{"formula": "TaW3S5Se3", "sg": "P3m1", "xc": "r2SCAN", "density of states within about 0.4 eV of the Fermi level [states/eV per atom]": 0.181}
{"formula": "Cd3HgSeTe3", "sg": "P3m1", "case": "As substituting for Te (next to 4 Cd), 1 in 12", "xc": "r2SCAN", "lattice constant a [Å]": 4.526, "lattice constant c [Å]": 14.94, "mean distance from the doped site to its 4 nearest neighbours [Å]": 2.591, "change in volume per atom [%]": -1.738}
{"formula": "CoGaGe", "case": "(110) film, about 10 Å thick (on the ordered crystal's own axes)", "xc": "HSE06", "density of states within about 0.2 eV of the Fermi level [states/eV per atom]": 0.427}
{"formula": "Ca2Cu4Zn3Al", "sg": "P-4m2", "case": "neutral antisite copper on the zinc sublattice (5-fold site), 30-site supercell", "xc": "optPBE-vdW", "density of states within about 0.4 eV of the Fermi level [states/eV per atom]": 0.439}
{"formula": "Ta3W3Mo", "sg": "Cm", "case": "bismuth on the tungsten site (site 1 of 3), 1-in-12 replacement", "xc": "PBEsol", "density of states within about 0.4 eV of the Fermi level [states/eV per atom]": 0.666}
{"formula": "Na3CuHg2Ge2S8", "sg": "C2", "xc": "PBEsol", "formation energy [eV/atom]": -0.5}
{"formula": "YB", "sg": "Cmcm", "case": "(1 0 0) slab, 7.0 Å slab", "xc": "HSE06", "density of states within about 0.2 eV of the Fermi level [states/eV per atom]": 0.457}
{"formula": "Sc3Ru2NiSn3", "sg": "P-62m", "xc": "PBEsol", "bulk modulus [GPa]": 131}
{"formula": "ordered Sn0.5Si1.5GePbC2", "sg": "P1", "xc": "PET-OMat-S (machine-learned potential)", "transverse speed of sound in a polycrystal [km/s]": 2.346, "elastic Debye temperature [K]": 299.8}
{"formula": "TaMo2MnRu2", "sg": "I4/mmm", "xc": "HISS", "calculated band gap [eV]": 0.0}
{"formula": "HfVSe3Te", "sg": "Cm", "case": "sheet, 1 layer", "xc": "rVV10", "formation energy [eV/atom]": -0.7}
{"formula": "HgSnBi2", "sg": "R-3m", "xc": "HSE06", "calculated band gap [eV]": 0.0}